Simulation summary

WC predicts that Ag5Au2 [C2/m] (+1% biaxial strain in the (100) plane) has a density of states within about 0.2 eV of the Fermi level of 0.268 states/eV per atom. TASK predicts that SnRb2H5F [I4mm] has a median energy of the optical transitions of 9.927 eV. PET-OMat-S (machine-learned potential) predicts that Ni5Pt3 [P4/mmm] has a volume of 13 Å³/atom. HSE06+D3 gives C4H6N6S3 [C2/c] a computed band gap of 2.9 eV. MACE-MPA-0 (machine-learned potential) predicts that FeZrMgGe2 [C2/m] has a bulk modulus of 107 GPa. r²SCAN gives NiSrSO6 [P312] (-0.5% biaxial strain in the (0001) plane) a mean electron effective mass of 3.00 m_e. r²SCAN gives BiSbO4 [I41/amd] (on the lattice of BiVO4) a mean distance to the nearest neighbour of 1.924 Å and a mean distance from the Sb site to its 4 nearest neighbours of 1.851 Å. GGA-PBEsol predicts that SnIn3Au3Co [Pmm2] (spins alternating (100) planes) has a density of states within about 0.4 eV of the Fermi level of 0.573 states/eV per atom, a largest spin moment on one atom of 0.000 μB and an energy relative to the ferromagnetic start of 2.18 meV per Co atom. r2SCAN-L predicts that SnGaPt2Mg4 [P-6m2] (+0.5% uniaxial strain along [1-100]) has a density of states within about 0.2 eV of the Fermi level of 0.178 states/eV per atom. r²SCAN gives NiCo3Lu2Si4 [Ibam] (Ibam order with 50% unlike pairs) a volume of 14 Å³/atom. r²SCAN predicts that MoCr6Nb [P4/mmm] has a formation energy of 0.3 eV/atom. PET-MAD-S 1.6 (machine-learned potential) predicts that SnCaSrP2 [Cmc2_1] has a bulk modulus of 44 GPa.